DFT results

[r2SCAN+rVV10] a free-standing (001) film of 6 cation layers cut from polar orthorhombic (Pca21) Hf0.5Zr0.5O2, polar axis c, Hf and Zr in alternate planes, with 4 H2O taken up on each face and 1 × (H⁺ taken off on the positive face and H⁺ added on the negative face) per 26 Å² cell (remark: not checked against measurements; rough, as the bare film leaves this phase): ΔE per cell for H2O uptake by the bare film (ΔE < 0 is favorable) = -9.850 eV
[PBEsol on r2SCAN+rVV10 geometries] a free-standing (111) film of 5 cation layers cut from polar orthorhombic (Pca21) HfO2, polar axis c, at -3% biaxial strain, with 1 × (OH⁻ added on the positive face and H⁺ added on the negative face) per 42 Å² cell (remark: not checked against measurements; rough, as the bare film leaves this phase): reaction energy relative to the bare film per pair of charges added to the surfaces, with uptake of H2O (negative if favorable) = -1.736 eV
[r2SCAN on r2SCAN+rVV10 geometries] a free-standing (001) film of 6 cation layers cut from polar orthorhombic (Pca21) ZrO2, polar axis c, with 1 HCl taken up on each face per 27 Å² cell, faces named by its polarization as cut (remark: not checked against measurements; the film left that phase as it relaxed, and what it became depends on the search; rough, as the bare film leaves this phase): E_ads per HCl on the clean slab (negative if exothermic) = -1.642 eV